Simulation summary

Mo_i in amorphous MgSiO3, q = +3, E_F = E_g/2 above the VBM, average of the lowest-energy sites of all cells by DD-PBE0 on r²SCAN geometries (remark: not checked against measurements; a learned potential made the glass) -> E_sol vs. isolated Mo atom -3.87 eV
HfB2 (space group P6/mmm), Rh on B's site, rich limits set by the pure elements or spontaneous vacancies, ignoring other compounds by RPBE on r²SCAN geometries (remark: not checked against measurements; may not be converged with the cell's size) -> Rh impurity formation energy in the Hf-rich limit, referenced to bulk Rh 2.73 eV, Rh impurity formation energy in the B-rich limit, referenced to bulk Rh 4.20 eV
tantalum diboride (TaB2) (space group P6/mmm), V_Ta–C complex, C (3 B neighbours), off-lattice host B, energy incl. vacancy formation, C delivered from CH4 with H2 released, μ_Ta = pure Ta by r2SCAN (remark: not checked against measurements; the real crystal is probably full of vacancies, unlike this ideal one) -> dissolution energy neglecting zero-point vibrations 6.07 eV, zero-point-corrected energy of solution ΔE_sol 5.54 eV
single Ni interstitial in amorphous SiO2 containing one OH group for every six Si atoms, q = +1, E_F = E_g/2 above the VBM, average of the lowest-energy sites of all cells by PBEsol on r²SCAN geometries (remark: not checked against measurements; the glass is a bond-switching model) -> formation energy in the Ni-rich limit (bulk Ni reference) 2.62 eV, E_sol vs. isolated Ni atom -2.84 eV
zirconium boride (ZrB2) (space group P6/mmm), point defect Ta_i by r2SCAN (remark: not checked against measurements; may not be converged with the cell's size) -> Ta defect formation energy (reference: elemental bulk Ta) 13.09 eV
cobalt disilicide (CoSi2) (space group Fm-3m), point defect Fe_Si, chemical-potential range limited by precipitation of the pure elements or by vacancies forming spontaneously, without other compounds as competing phases by r2SCAN (remark: not checked against measurements) -> Fe impurity formation energy in the Co-rich limit, referenced to bulk Fe 0.39 eV, Fe impurity formation energy in the Si-rich limit, referenced to bulk Fe 1.01 eV
Rh_i in amorphous MgSiO3, charge 0 e, most stable site in each amorphous cell, cell-averaged by HSE06 on r²SCAN geometries (remark: not checked against measurements; a learned potential made the glass; the glass settled further in some cells) -> E_sol vs. isolated Rh atom -1.65 eV
amorphous Zr2Al2O7, one Ne atom, at one cell's lowest site, centred 2.14 Å from the nearest atom of the undisturbed glass, closest contact Ne to O 2.36 Å by r²SCAN+rVV10 (remark: not checked against measurements; a learned potential made the glass) -> incorporation energy relative to the isolated gas species (negative if bound) 0.89 eV, ZPE correction to the solution energy 0.05 eV
MoSi2 (space group I4/mmm), interstitial Ir by optB86b-vdW on r²SCAN geometries (remark: not checked against measurements; may not be converged with the cell's size) -> Ir defect formation energy (reference: elemental bulk Ir) 4.09 eV
Sb_i in amorphous La2O3, q = +1, E_F = E_g/2 above the VBM, average of the lowest-energy sites of all cells by DD-PBE0 on r²SCAN geometries (remark: not checked against measurements; a learned potential made the glass; the glass settled further in some cells; this method may prefer other sites) -> E_sol vs. isolated Sb atom -2.39 eV
tungsten hemicarbide (W2C) (space group P-31m), point defect Mn_W by r2SCAN (remark: not checked against measurements) -> solution energy of Mn relative to bulk Mn and bulk W -0.22 eV
iridium monosilicide (IrSi) (space group Pnma), point defect Ca_Si, chemical-potential range limited by precipitation of the pure elements or by vacancies forming spontaneously, without other compounds as competing phases by RPBE on r²SCAN geometries (remark: not checked against measurements; may not be converged with the cell's size) -> Ca impurity formation energy in the Ir-rich limit, referenced to bulk Ca 1.43 eV, Ca impurity formation energy in the Si-rich limit, referenced to bulk Ca 2.75 eV
molybdenum hemicarbide (Mo2C) (space group Pbcn), V_C–S complex, S coordination: 6 Mo, incl. E_f(V_C) vs. elemental C, S source: S2 gas by RPBE on rescaled r²SCAN geometries (remark: not checked against measurements) -> dissolution energy neglecting zero-point vibrations 1.62 eV, solution energy including r2SCAN zero-point energy 1.67 eV
WSi2 (space group I4/mmm), N trapped at a vacancy of W, N next to 4 Si, including the vacancy's formation, N taken from NH3 with release of H2, removed W referred to the pure element by RPBE on rescaled r²SCAN geometries (remark: not checked against measurements; vacancy energies converge slowly with the cell's size in this crystal) -> dissolution energy neglecting zero-point vibrations 4.70 eV, solution energy including r2SCAN zero-point energy 4.30 eV
Mo3Si (space group Pm-3n), Br trapped at a vacancy of Mo, Br next to 6 Mo and 3 Si, including the vacancy's formation, Br taken from HBr with release of H2, removed Mo referred to the pure element by RPBE on rescaled r²SCAN geometries (remark: not checked against measurements) -> dissolution energy neglecting zero-point vibrations 5.48 eV, solution energy including r2SCAN zero-point energy 5.49 eV
TiC (space group Fm-3m), Sn on Ti's site, rich limits set by the pure elements or spontaneous vacancies, ignoring other compounds by optB86b-vdW on r²SCAN geometries (remark: not checked against measurements) -> Sn impurity formation energy in the Ti-rich limit, referenced to bulk Sn 5.55 eV, Sn impurity formation energy in the C-rich limit, referenced to bulk Sn 4.69 eV